First-principles data

Calculations on Cu_i migration in θ-Al2O3 (space group C2/m, #12) (q = +1) with DFT (r2SCAN) yield a migration energy along [0 1 0] of 0.07 eV, an upper bound on the migration barrier in the (2 0 -1) plane of 1.97 eV and a migration barrier ΔE_m in all three dimensions (upper limit) of 2.39 eV.
Calculations on Au migration by the vacancy mechanism in Rh (space group Fm-3m) (fcc, on Rh's site, paired with a vacancy of Rh) with DFT (r2SCAN) yield a three-dimensional migration energy of 1.91 eV, a highest TS energy among impurity hops of 1.29 eV, an E_a for diffusion of 3.47 eV, a vacancy formation energy (VFE) of 1.81 eV and a vacancy–solute binding energy (positive values indicate attraction) of 0.24 eV.
Calculations on Ba migration by the interstitial mechanism in Ba2CoGe2O7 (space group P-421m) (charge: 2, path: the easiest) with HSE06 on a learned potential's paths yield a migration energy ΔE_m of 0.77 eV.
Calculations on Ni_i migration in rhombohedral LiTaO3 (space group R3c, #161) (q = 0) with DFT (r2SCAN) yield an E_mig within the (0 0 1) plane of 0.69 eV and a migration barrier ΔE_m in all three dimensions (upper limit) of 0.99 eV.
Calculations on Au migration by the interstitial mechanism in AlAs (zinc-blende, charge -1) with CCSD(T) embedded in RPA+ (remark: The region's orbitals weren't clearly set apart from the rest in both structures, so the two regions may not be alike) yield a three-dimensional diffusion barrier of 0.65 eV.
With DFT (r2SCAN), we obtain for V_B-mediated Si_B diffusion in zinc-blende BN (space group F-43m, #216) (q = -2) a three-dimensional migration energy of 3.83 eV and a highest TS energy among impurity hops of 1.33 eV.
With r2SCAN on a learned potential's paths, we obtain for N_i migration in cubic Ta4C3N (space group Pm-3m, #221) (path: the easiest) a migration energy ΔE_m of 1.17 eV.
Calculations on Ta migration by the interstitial mechanism in BAs (zinc-blende, charge +1) with RPA+ on r2SCAN's orbitals (remark: r2SCAN's own value at that k-point differs by 0.32 eV from that with the cell's usual sampling, so the defect's levels disperse or its state differs; this method missed its lab check) yield a three-dimensional diffusion barrier of 3.05 eV.
Calculations on Zn_i migration in bulk 2H-WS2 (space group P6_3/mmc, #194) (q = 0) with DFT (r2SCAN) yield an E_mig within the (0 0 1) plane of 1.07 eV.
With DFT (r2SCAN), we obtain for Zn migration by the interstitial mechanism in SiC (4H, charge 0) (remark: this method missed its lab check) an E_mig (within the (0 0 1) plane) of 0.77 eV.
Calculations on He migration by the interstitial mechanism in C (space group Fd-3m) (diamond-cubic, charge 0) with DFT (r2SCAN) yield a three-dimensional migration energy of 2.25 eV.
Calculations on Zn migration by the interstitial mechanism in Zn2MnTa2O8 (space group C2/c) (charge: 2, path: the easiest) with r2SCAN+U on a learned potential's paths yield a migration energy ΔE_m of 0.87 eV.